Simulation summary

Formula & Symmetry & Theory & Result \\
\hline
Fe3MnZr2 & P6_3/mmc, hexagonal & r²SCAN & partial DOS of Zr 4d states at EF per eV and Zr atom 0.28; partial DOS of Mn 3d states at EF per eV and Mn atom 0.37; partial DOS of Fe 3d states at EF per eV and Fe atom 0.27 \\
NiV2Se5 & Cmcm & r2SCAN+rVV10 & formation energy -0.69 eV/atom \\